Relaxed structures from a DFT study of these cases:
- a Ge dangling bond (backed by two O and one Ge) with P in place of the Ge near the interface of GeO2 on Ge(001) (model 2)
- a Ge dangling bond (backed by two O and one Ge) near the interface of GeO2 on Ge(001) (model 2)

They can include metastable forms and reference structures, such as a clean host or a free molecule. Learned potentials proposed many of the starting structures, and made any amorphous part.

A periodic cell (Ge123H3O64P, charge -2), relaxed in r2SCAN:
191
Lattice="11.3532 0 0 0 11.3532 0 -0.3471 0.6245 28.2975" pbc="T T T"
O 11.143 2.582 0.04
Ge 4.606 4.375 0.074
O 6.202 8.22 0.056
O 0.66 8.399 0.136
Ge 7.665 1.717 0.187
O 3.98 9.808 0.288
O 9.883 10.204 0.839
O 9.569 4.584 0.978
Ge 5.222 9.003 1.305
Ge 2.94 5.722 1.437
Ge 5.875 2.876 1.53
Ge 11.089 9.055 1.518
Ge 8.415 5.768 1.645
Ge 8.739 11.377 1.614
Ge 2.259 0.808 1.734
Ge 0.406 2.487 1.718
Ge 1.391 4.444 2.847
Ge 4.156 7.33 2.837
Ge 9.828 7.366 2.846
Ge 6.93 10.19 2.795
Ge 4.207 1.686 2.943
Ge 1.315 10.267 2.985
Ge 9.956 1.546 3.101
Ge 6.991 4.419 3.071
Ge 11.262 5.888 4.231
Ge 5.588 0.207 4.327
Ge 5.556 5.935 4.346
Ge 2.733 8.729 4.284
Ge 8.325 8.72 4.258
Ge 8.479 3.019 4.404
Ge 2.806 3.13 4.372
Ge 11.278 0.158 4.551
Ge 1.304 7.305 5.713
Ge 4.175 10.129 5.746
Ge 7.002 1.62 5.778
Ge 1.393 1.658 5.804
Ge 4.159 4.534 5.815
Ge 9.901 4.484 5.761
Ge 7.006 7.311 5.768
Ge 9.75 10.087 5.787
Ge 2.768 0.196 7.184
Ge 8.38 0.181 7.207
Ge -0.067 3.052 7.195
Ge 5.575 3.057 7.177
Ge 2.698 5.912 7.195
Ge 8.424 5.862 7.153
Ge 5.563 8.709 7.178
Ge 11.198 8.666 7.158
Ge 4.158 1.634 8.615
Ge 9.837 1.615 8.596
Ge 1.32 4.466 8.647
Ge 6.995 4.469 8.599
Ge 4.146 7.304 8.616
Ge 9.819 7.255 8.621
Ge 1.282 10.132 8.551
Ge 6.965 10.128 8.632
Ge 8.397 3.028 9.991
Ge 5.542 5.845 10.038
Ge 2.688 8.722 9.969
Ge 8.367 8.657 10.02
Ge -0.113 11.534 10.027
Ge 5.548 11.565 10.025
Ge 2.726 3.025 10.06
Ge 11.22 5.843 10.053
Ge 6.959 1.658 11.432
Ge 1.313 7.295 11.415
Ge 4.095 10.137 11.394
Ge 9.809 10.078 11.418
Ge 1.301 1.604 11.492
Ge 4.144 4.438 11.515
Ge 9.787 4.412 11.463
Ge 6.944 7.264 11.487
Ge 8.325 11.492 12.742
Ge -0.13 8.648 12.841
Ge 5.439 8.691 12.82
Ge -0.153 3.013 12.9
Ge 8.345 5.795 12.892
Ge 2.701 5.897 12.865
Ge 2.744 11.519 12.884
Ge 5.558 3.016 12.95
Ge 9.709 1.508 14.182
Ge 1.33 10.038 14.249
Ge 6.865 10.149 14.165
Ge 1.264 4.524 14.283
Ge 9.854 7.176 14.264
Ge 4.189 1.523 14.366
Ge 6.953 4.439 14.447
Ge 4.058 7.325 14.365
Ge 8.192 8.541 15.378
Ge 2.739 3.078 15.546
Ge -0.119 11.493 15.504
Ge 8.317 2.833 15.671
Ge -0.177 5.828 15.848
Ge 5.782 6.255 15.78
Ge 2.61 8.668 15.843
Ge 5.588 11.412 15.839
O 7.026 7.457 16.157
H 3.552 3.914 16.545
Ge 1.142 1.766 16.76
O 8.751 9.351 16.848
Ge 10.025 3.956 16.978
Ge 10.294 10.074 17.245
Ge 7.106 1.427 17.25
Ge 0.987 7.465 17.346
Ge 4.019 10.084 17.276
O 0.001 2.907 17.536
O 5.211 6.17 17.484
O -0.085 8.77 17.951
O 5.986 2.595 18.092
Ge 2.562 0.543 18.303
O 9.197 4.216 18.538
O 4.547 8.909 18.557
O 9.782 11.222 18.553
O 1.654 6.67 18.815
Ge 5.289 7.343 18.792
O 3.317 2.012 19.035
O 7.397 10.427 18.994
P 8.361 11.736 19.075
Ge 4.975 2.309 19.478
O 1.501 11.075 19.462
O 6.824 7.756 19.577
O 4.439 6.387 20.012
Ge 9.94 4.119 20.103
O 5.441 0.782 20.208
O 10.834 5.618 20.345
Ge 1.218 5.87 20.31
Ge 7.306 9.257 20.309
O 10.994 2.748 20.403
O 1.983 4.279 20.541
O 5.164 3.568 20.662
O 8.892 9.079 20.987
Ge 5.098 5.233 21.142
Ge 1.149 11.272 21.147
O 8.622 3.839 21.204
Ge 1.067 3.02 21.38
O 10.801 11.065 21.413
O 1.818 1.472 21.639
O 6.369 9.969 21.615
O 6.655 5.78 21.708
O 1.644 6.825 21.718
Ge 5.721 11.58 21.826
O 1.929 9.948 21.949
Ge 9.768 9.947 22.244
Ge 7.957 4.871 22.425
O 4.055 8.256 22.387
O 4.01 5.341 22.507
O 6.532 1.509 22.664
Ge 3.084 6.803 22.706
O 4.309 11.253 22.793
O 0.565 3.617 22.945
O 9.261 5.903 22.938
Ge 3.376 9.795 22.879
O 10.425 8.602 23.135
O 8.778 10.954 23.28
O 7.39 3.958 23.788
Ge 9.381 7.383 23.842
O 7.734 7.991 23.985
Ge 6.728 2.395 24.154
O 0.631 11.065 24.19
O 2.736 6.865 24.424
H 1.311 10.389 24.374
Ge 0.934 3.301 24.62
O 2.912 9.664 24.579
O 2.58 2.724 24.742
Ge 8.486 11.252 24.979
O 7.893 1.538 25.131
O 5.339 2.78 25.116
O 10.269 7.123 25.304
O 5.14 8.198 25.323
O -0.117 2.135 25.393
O 0.707 4.845 25.359
Ge 3.388 8.17 25.402
Ge 6.851 8.528 25.408
O 7.164 10.25 25.558
Ge 0.139 11.78 25.702
Ge 3.825 2.765 25.962
O 9.877 11.145 26.037
Ge 10.797 5.717 26.177
O 9.388 4.726 26.495
O 7.565 7.596 26.696
O 2.578 8.125 26.921
O 1.291 11.369 26.949
O 3.849 1.321 26.954
O 3.538 4.176 26.958
H 6.667 1.869 27.196
O 5.366 6.148 27.593
O 0.202 6.359 27.598
Ge 2.68 11.819 27.975
Ge 9.183 3.914 28.05
Ge 6.625 7.267 28.149
Ge 1.333 7.616 28.098

A periodic cell (Ge123H3O64P), relaxed in r2SCAN:
191
Lattice="11.3532 0 0 0 11.3532 0 -0.3471 0.6245 28.2975" pbc="T T T"
O 11.109 2.512 0.062
Ge 4.569 4.327 0.094
O 6.205 8.181 0.119
Ge 7.634 1.666 0.172
O 0.651 8.377 0.164
O 3.966 9.774 0.32
O 9.855 10.163 0.872
O 9.535 4.5 1.019
Ge 5.196 8.962 1.335
Ge 2.899 5.69 1.431
Ge 5.854 2.827 1.539
Ge 11.062 9.01 1.534
Ge 8.39 5.714 1.639
Ge 8.701 11.338 1.62
Ge 2.237 0.749 1.746
Ge 0.369 2.438 1.737
Ge 1.361 4.403 2.847
Ge 4.116 7.278 2.845
Ge 9.801 7.309 2.846
Ge 6.9 10.148 2.808
Ge 4.183 1.64 2.948
Ge 1.283 10.219 2.999
Ge 9.914 1.501 3.112
Ge 6.962 4.38 3.071
Ge 11.249 5.853 4.239
Ge 5.567 0.176 4.34
Ge 2.709 8.69 4.3
Ge 8.312 8.68 4.262
Ge 8.45 2.988 4.414
Ge 2.794 3.098 4.372
Ge 5.538 5.904 4.358
Ge 11.255 0.126 4.563
Ge 1.281 7.269 5.727
Ge 4.154 10.091 5.749
Ge 1.38 1.63 5.801
Ge 6.978 1.586 5.792
Ge 9.881 4.445 5.758
Ge 4.141 4.499 5.82
Ge 6.993 7.279 5.774
Ge 9.732 10.05 5.795
Ge 2.762 0.18 7.188
Ge 8.379 0.159 7.216
Ge -0.064 3.034 7.202
Ge 5.57 3.041 7.19
Ge 8.429 5.849 7.165
Ge 2.697 5.889 7.208
Ge 5.568 8.692 7.191
Ge 11.193 8.652 7.177
Ge 4.156 1.611 8.616
Ge 9.838 1.595 8.594
Ge 7 4.449 8.6
Ge 9.819 7.239 8.635
Ge 4.148 7.282 8.617
Ge 1.284 10.119 8.556
Ge 6.969 10.112 8.641
Ge 1.313 4.448 8.654
Ge 8.42 3.026 9.997
Ge 5.568 5.845 10.039
Ge 2.707 8.721 9.973
Ge 8.384 8.659 10.033
Ge -0.096 11.535 10.028
Ge 5.567 11.565 10.035
Ge 2.74 3.02 10.061
Ge -0.117 5.843 10.07
Ge 6.986 1.655 11.433
Ge 1.338 7.297 11.417
Ge 4.113 10.137 11.392
Ge 9.827 10.079 11.416
Ge 1.315 1.605 11.489
Ge 4.166 4.431 11.502
Ge 9.804 4.411 11.472
Ge 6.959 7.264 11.489
Ge -0.09 8.667 12.842
Ge 5.475 8.715 12.826
Ge 8.369 11.51 12.755
Ge -0.115 3.029 12.909
Ge 8.379 5.815 12.902
Ge 2.748 5.912 12.865
Ge 2.778 11.537 12.88
Ge 5.601 3.037 12.954
Ge 9.753 1.526 14.193
Ge 1.366 10.06 14.242
Ge 6.9 10.165 14.167
Ge 1.318 4.535 14.28
Ge 9.898 7.194 14.26
Ge 4.225 1.54 14.356
Ge 4.103 7.34 14.362
Ge 6.99 4.457 14.453
Ge 8.246 8.571 15.376
Ge -0.059 11.529 15.513
Ge 2.799 3.104 15.553
Ge 8.373 2.863 15.686
Ge -0.121 5.849 15.844
Ge 5.839 6.288 15.78
Ge 2.659 8.697 15.842
Ge 5.648 11.456 15.845
O 7.105 7.463 16.149
H 3.633 3.95 16.524
Ge 1.211 1.789 16.774
O 8.789 9.416 16.826
Ge 10.091 3.975 16.98
Ge 10.341 10.107 17.24
Ge 7.158 1.464 17.276
Ge 1.027 7.487 17.334
Ge 4.052 10.132 17.26
O 0.062 2.922 17.539
O 5.243 6.216 17.466
O -0.048 8.79 17.926
O 6.019 2.623 18.085
Ge 2.61 0.575 18.341
O 9.241 4.242 18.513
O 4.607 8.962 18.516
O 9.845 11.26 18.539
O 1.673 6.682 18.789
Ge 5.328 7.386 18.783
O 3.364 2.048 19.044
O 7.476 10.454 19.017
P 8.432 11.758 19.095
Ge 5.024 2.349 19.491
O 1.543 11.089 19.47
O 6.862 7.792 19.559
O 4.464 6.437 19.991
Ge 9.936 4.169 20.108
O 5.493 0.817 20.205
O 10.832 5.67 20.322
Ge 1.218 5.901 20.299
Ge 7.344 9.275 20.33
O 10.975 2.791 20.422
O 1.968 4.306 20.533
O 5.207 3.622 20.651
O 8.915 9.073 21.025
Ge 5.107 5.285 21.139
O 8.582 3.901 21.162
Ge 1.157 11.289 21.156
Ge 1.058 3.051 21.389
O 10.808 11.061 21.404
O 1.811 1.5 21.627
O 6.377 9.986 21.609
O 6.647 5.836 21.744
O 1.649 6.876 21.686
Ge 5.736 11.598 21.828
O 1.933 9.971 21.966
Ge 9.793 9.952 22.276
Ge 7.945 4.897 22.43
O 4.063 8.279 22.399
O 3.988 5.368 22.476
O 6.541 1.525 22.673
Ge 3.075 6.834 22.695
O 4.313 11.278 22.78
O 9.268 5.908 22.94
Ge 3.386 9.82 22.89
O 0.58 3.641 22.962
O 10.435 8.609 23.181
O 8.791 10.964 23.295
O 7.391 3.965 23.789
Ge 9.379 7.382 23.856
O 7.727 7.983 23.998
Ge 6.732 2.404 24.168
O 0.611 11.057 24.186
O 2.715 6.882 24.412
H 1.288 10.377 24.361
Ge 0.94 3.293 24.632
O 2.924 9.685 24.591
O 2.584 2.705 24.749
Ge 8.481 11.25 24.993
O 7.886 1.537 25.15
O 5.352 2.778 25.156
O 10.244 7.098 25.329
O -0.11 2.126 25.405
O 0.707 4.825 25.402
Ge 3.374 8.175 25.399
O 5.127 8.184 25.375
Ge 6.841 8.52 25.416
O 7.163 10.24 25.575
Ge 0.13 11.768 25.704
Ge 3.822 2.737 25.971
O 9.869 11.145 26.059
Ge 10.774 5.689 26.188
O 9.368 4.693 26.518
O 7.539 7.573 26.707
O 2.547 8.112 26.917
O 3.846 1.299 26.98
O 3.507 4.134 26.985
O 1.285 11.337 26.951
H 6.621 1.796 27.2
O 5.329 6.111 27.639
O 0.155 6.338 27.626
Ge 2.669 11.779 27.972
Ge 9.16 3.862 28.054
Ge 1.307 7.59 28.081
Ge 6.604 7.227 28.15

A periodic cell (Ge123H3O64P, charge +2), relaxed in r2SCAN:
191
Lattice="11.3532 0 0 0 11.3532 0 -0.3471 0.6245 28.2975" pbc="T T T"
O 11.089 2.541 0.072
Ge 4.532 4.36 0.097
O 6.199 8.235 0.124
O 0.545 8.316 0.133
Ge 7.623 1.693 0.173
O 3.92 9.779 0.353
O 9.833 10.189 0.863
O 9.522 4.569 0.97
Ge 5.176 8.988 1.347
Ge 2.867 5.715 1.44
Ge 5.836 2.86 1.53
Ge 11.025 9.014 1.519
Ge 8.356 5.746 1.615
Ge 8.683 11.362 1.62
Ge 2.201 0.767 1.735
Ge 0.344 2.464 1.745
Ge 4.095 7.301 2.849
Ge 6.876 10.183 2.814
Ge 4.154 1.669 2.93
Ge 1.328 4.434 2.855
Ge 9.757 7.339 2.85
Ge 1.255 10.231 2.986
Ge 9.89 1.523 3.119
Ge 6.945 4.406 3.066
Ge 11.216 5.887 4.241
Ge 5.54 0.216 4.337
Ge 2.688 8.718 4.3
Ge 8.281 8.717 4.272
Ge 8.43 3.019 4.416
Ge 2.773 3.129 4.367
Ge 5.521 5.93 4.358
Ge 11.237 0.145 4.562
Ge 1.255 7.302 5.73
Ge 4.129 10.129 5.749
Ge 6.952 1.622 5.794
Ge 1.36 1.663 5.799
Ge 4.121 4.528 5.823
Ge 9.855 4.479 5.765
Ge 6.964 7.313 5.782
Ge 9.707 10.085 5.806
Ge 2.744 0.221 7.19
Ge 8.355 0.203 7.225
Ge -0.082 3.071 7.204
Ge 5.551 3.078 7.198
Ge 2.676 5.924 7.211
Ge 8.408 5.89 7.171
Ge 5.543 8.733 7.197
Ge 11.17 8.686 7.186
Ge 4.141 1.647 8.626
Ge 9.812 1.649 8.605
Ge 6.979 4.495 8.607
Ge 4.118 7.328 8.626
Ge 1.256 10.17 8.556
Ge 1.295 4.484 8.664
Ge 9.8 7.269 8.651
Ge 6.95 10.149 8.653
Ge 11.226 0.227 10.033
Ge 8.414 3.099 10.018
Ge 5.547 5.891 10.042
Ge 8.367 8.695 10.046
Ge 2.674 8.778 9.974
Ge 5.559 0.257 10.052
Ge 2.724 3.054 10.069
Ge 11.224 5.88 10.094
Ge 6.989 1.717 11.44
Ge 1.304 7.369 11.43
Ge 9.806 10.121 11.432
Ge 4.088 10.184 11.395
Ge 1.284 1.645 11.494
Ge 4.143 4.478 11.501
Ge 9.797 4.467 11.53
Ge 6.946 7.295 11.504
Ge 2.729 5.98 12.844
Ge 5.439 8.737 12.813
Ge 8.369 11.569 12.771
Ge 5.609 3.106 12.949
Ge -0.124 8.726 12.889
Ge 2.731 11.573 12.883
Ge -0.115 3.057 12.96
Ge 8.382 5.898 12.969
Ge 6.826 10.249 14.12
Ge 9.76 1.525 14.268
Ge 4.157 1.64 14.301
Ge 1.28 4.657 14.281
Ge 1.374 10.069 14.296
Ge 4.112 7.347 14.367
Ge 9.862 7.319 14.385
Ge 6.996 4.506 14.485
Ge 8.139 8.724 15.437
Ge 2.884 3.327 15.5
Ge 0.057 11.599 15.62
Ge 8.41 2.92 15.719
Ge 5.861 6.345 15.805
Ge 5.476 11.468 15.769
Ge -0.158 5.913 15.923
Ge 2.633 8.638 15.864
O 7.028 7.627 16.256
H 3.755 4.131 16.47
Ge 1.316 2 16.665
O 8.659 9.778 16.901
Ge 7.116 1.374 17.067
Ge 10.097 4.015 17.063
Ge 4.036 10.035 17.279
O 0.096 2.956 17.548
O 5.251 6.173 17.471
Ge 1.064 7.447 17.462
Ge -0.096 10.493 17.89
P 8.344 10.869 17.961
Ge 2.696 0.648 18.144
O 0.016 8.76 18.142
O 6.431 2.293 18.418
O 9.247 4.235 18.591
O 4.569 8.892 18.558
O 9.715 11.108 18.667
O 3.553 2.047 18.823
Ge 5.298 7.308 18.815
O 1.739 6.624 18.884
O 7.309 10.424 19.009
O 1.178 11.172 19.148
O 6.848 7.746 19.544
Ge 5.134 2.163 19.581
O 4.472 6.303 19.992
Ge 9.978 4.091 20.169
O 11.018 2.688 20.343
O 5.189 0.619 20.377
O 10.897 5.577 20.383
Ge 1.282 5.794 20.375
Ge 7.294 9.205 20.366
O 2.033 4.188 20.511
O 5.302 3.501 20.645
O 8.912 9.083 20.929
Ge 1.141 11.179 21.008
Ge 5.179 5.165 21.122
O 1.921 1.356 21.3
Ge 1.108 2.913 21.306
O 8.69 3.779 21.283
O 10.836 10.941 21.351
O 2.164 9.878 21.483
O 6.732 5.766 21.625
O 6.361 9.898 21.649
O 1.698 6.68 21.822
Ge 5.64 11.468 21.977
Ge 9.753 9.903 22.251
O 4.08 8.087 22.354
Ge 7.968 4.845 22.45
O 4.09 5.178 22.48
O 6.441 1.443 22.731
Ge 3.169 6.621 22.777
Ge 3.327 9.606 22.772
O 0.584 3.35 22.894
O 9.247 5.881 23.003
O 4.298 11.029 22.985
O 10.386 8.565 23.151
O 8.786 10.976 23.222
O 7.261 3.958 23.757
Ge 9.321 7.372 23.897
O 7.678 8.009 23.971
O 0.679 11.119 24.083
Ge 6.705 2.376 24.197
O 2.589 9.357 24.347
H 1.264 10.349 24.262
O 2.938 6.623 24.511
Ge 0.954 3.258 24.599
O 2.628 2.768 24.715
Ge 8.513 11.261 24.942
O 7.962 1.562 25.094
O 0.591 4.859 25.139
O 5.376 2.729 25.248
O 5.035 8.469 25.3
O 10.185 7.128 25.374
Ge 3.321 8.099 25.381
Ge 6.779 8.582 25.381
O -0.034 2.115 25.474
O 7.181 10.285 25.526
Ge 0.182 11.738 25.648
Ge 3.81 2.746 25.997
O 9.924 11.089 25.959
Ge 10.765 5.67 26.131
O 9.372 4.667 26.483
O 7.433 7.584 26.65
O 2.491 8.153 26.888
O 1.316 11.239 26.887
O 3.8 1.298 26.983
O 3.47 4.141 27.001
H 6.622 1.811 27.199
O 0.258 6.239 27.539
O 5.228 6.194 27.62
Ge 9.147 3.891 28.047
Ge 2.629 11.765 27.967
Ge 6.547 7.263 28.132
Ge 1.274 7.581 28.062

A periodic cell (Ge123H3O64P, charge +1, net moment 1 μB), relaxed in r2SCAN:
191
Lattice="11.3532 0 0 0 11.3532 0 -0.3471 0.6245 28.2975" pbc="T T T"
O 11.077 2.546 0.06
Ge 4.529 4.366 0.096
O 6.21 8.242 0.129
O 0.556 8.332 0.133
Ge 7.604 1.694 0.169
O 3.929 9.786 0.334
O 9.822 10.194 0.855
O 9.506 4.56 0.977
Ge 5.175 8.995 1.342
Ge 2.86 5.713 1.448
Ge 5.827 2.867 1.531
Ge 11.02 9.025 1.513
Ge 8.35 5.748 1.624
Ge 8.671 11.367 1.613
Ge 2.198 0.779 1.728
Ge 0.336 2.473 1.733
Ge 4.087 7.312 2.841
Ge 9.752 7.348 2.845
Ge 6.866 10.192 2.812
Ge 4.145 1.68 2.933
Ge 1.317 4.436 2.856
Ge 1.247 10.245 2.977
Ge 9.879 1.537 3.103
Ge 6.934 4.414 3.068
Ge 11.208 5.898 4.238
Ge 5.532 0.226 4.335
Ge 2.679 8.731 4.291
Ge 8.274 8.728 4.266
Ge 8.421 3.027 4.412
Ge 2.76 3.137 4.369
Ge 5.509 5.943 4.352
Ge 11.223 0.162 4.546
Ge 1.245 7.318 5.723
Ge 4.116 10.14 5.742
Ge 6.941 1.635 5.79
Ge 1.341 1.673 5.792
Ge 4.107 4.545 5.815
Ge 9.842 4.493 5.759
Ge 6.951 7.327 5.773
Ge 9.697 10.107 5.793
Ge 2.725 0.232 7.179
Ge 8.344 0.216 7.22
Ge 5.537 3.094 7.187
Ge 11.257 3.085 7.198
Ge 2.665 5.941 7.205
Ge 8.393 5.907 7.161
Ge 5.529 8.745 7.19
Ge 11.16 8.711 7.168
Ge 4.116 1.666 8.605
Ge 9.798 1.665 8.6
Ge 6.962 4.513 8.595
Ge 4.105 7.343 8.623
Ge 9.781 7.306 8.624
Ge 1.246 10.181 8.553
Ge 6.931 10.165 8.643
Ge 1.279 4.505 8.652
Ge 11.215 0.241 10.026
Ge 5.526 0.273 10.027
Ge 8.393 3.12 10.004
Ge 5.533 5.905 10.04
Ge 8.348 8.716 10.039
Ge 2.664 8.79 9.977
Ge 2.707 3.073 10.056
Ge 11.205 5.922 10.055
Ge 6.947 1.733 11.404
Ge 1.284 7.377 11.424
Ge 9.787 10.14 11.422
Ge 4.073 10.203 11.397
Ge 1.272 1.666 11.482
Ge 4.122 4.494 11.497
Ge 9.777 4.525 11.481
Ge 6.928 7.315 11.502
Ge 8.34 11.612 12.727
Ge 2.706 5.988 12.848
Ge 5.428 8.757 12.819
Ge -0.141 3.122 12.884
Ge 5.582 3.112 12.938
Ge -0.132 8.748 12.877
Ge 2.709 11.585 12.884
Ge 8.368 5.918 12.963
Ge 6.84 10.271 14.107
Ge 9.742 1.613 14.158
Ge 4.149 1.641 14.302
Ge 1.264 4.636 14.269
Ge 1.306 10.133 14.298
Ge 9.862 7.331 14.377
Ge 4.057 7.386 14.369
Ge 6.967 4.519 14.469
Ge 8.14 8.733 15.43
Ge 2.791 3.239 15.517
Ge -0.189 11.537 15.577
Ge 8.384 2.924 15.681
Ge 5.814 6.355 15.777
Ge 5.472 11.453 15.758
Ge -0.173 5.891 15.904
Ge 2.56 8.675 15.864
O 6.995 7.628 16.188
H 3.626 4.056 16.511
Ge 1.187 1.873 16.619
Ge 7.145 1.331 17.046
Ge 10.071 3.998 17.045
O 8.601 9.669 16.967
Ge 3.997 10.051 17.264
O 0.08 2.959 17.518
O 5.269 6.177 17.467
Ge 1.054 7.375 17.478
Ge 0.037 10.317 17.895
P 8.421 10.841 17.966
Ge 2.619 0.61 18.157
O -0.018 8.573 18.287
O 6.428 2.224 18.406
O 4.567 8.9 18.53
O 9.27 4.218 18.607
O 9.804 11.026 18.636
O 3.517 2.019 18.789
O 1.823 6.496 18.825
Ge 5.317 7.333 18.794
O 7.37 10.501 19.054
O 1.294 11.162 19.295
Ge 5.098 2.134 19.536
O 6.867 7.791 19.52
O 4.515 6.335 20
Ge 10.052 4.054 20.157
O -0.242 2.665 20.339
O 5.119 0.619 20.397
O 10.974 5.539 20.381
Ge 1.361 5.758 20.357
Ge 7.326 9.24 20.355
O 5.286 3.494 20.576
O 2.118 4.164 20.567
O 8.931 9.077 20.954
Ge 5.222 5.151 21.08
Ge 1.204 11.195 21.105
O 8.796 3.729 21.31
Ge 1.16 2.914 21.359
O 10.881 10.953 21.402
O 1.966 1.367 21.489
O 6.807 5.708 21.542
O 2.18 9.873 21.622
O 6.389 9.923 21.644
O 1.786 6.689 21.777
Ge 5.654 11.484 21.973
Ge 9.781 9.91 22.259
Ge 8.023 4.815 22.421
O 4.148 8.108 22.414
O 4.187 5.198 22.483
O 6.467 1.474 22.697
Ge 3.236 6.627 22.762
O 0.58 3.428 22.913
Ge 3.387 9.619 22.856
O 9.276 5.88 22.984
O 4.373 11.033 23.056
O 10.397 8.571 23.174
O 8.797 10.97 23.234
O 7.304 3.959 23.746
Ge 9.333 7.364 23.886
O 7.681 7.977 23.978
O 0.691 11.086 24.112
Ge 6.718 2.384 24.177
H 1.278 10.322 24.304
O 2.649 9.371 24.431
O 2.95 6.61 24.492
Ge 0.952 3.273 24.61
O 2.623 2.768 24.717
Ge 8.514 11.253 24.947
O 7.941 1.549 25.101
O 5.377 2.749 25.215
O 0.615 4.853 25.221
O 10.186 7.118 25.371
Ge 3.344 8.057 25.407
O 5.062 8.409 25.354
Ge 6.803 8.557 25.394
O -0.042 2.11 25.454
O 7.194 10.262 25.537
Ge 0.182 11.738 25.656
Ge 3.82 2.756 25.982
O 9.921 11.1 25.974
Ge 10.748 5.671 26.154
O 9.348 4.669 26.484
O 7.464 7.577 26.676
O 2.501 8.083 26.908
O 1.313 11.258 26.904
O 3.811 1.31 26.976
O 3.484 4.152 26.989
H 6.602 1.823 27.192
O 5.23 6.202 27.628
O 0.199 6.254 27.581
Ge 9.128 3.889 28.047
Ge 2.64 11.781 27.965
Ge 6.552 7.266 28.143
Ge 1.258 7.57 28.08
